Crystal; Space group; Case; Method; Remark; Result
AgGa3As2Te2; P-4m2; on the lattice of AgAl3As2Te2; GGA-PBEsol; without LO-TO splitting; maximum zone-center phonon frequency (no LO-TO splitting) 250 cm⁻¹
SrOCl; C2/m, monoclinic; -; DD-r²SCANH; -; calculated band gap 6.82 eV